| Crystal | Symmetry | Theory | ρ × λ (worst axis) [×10⁻¹⁶ Ω m²] | Transport spin polarization P_t [%] |
|---|---|---|---|---|
| Y-Cr-Fe compound YCrFe₁₁ | Imm2, orthorhombic | r2SCAN | 26.3 | 69 |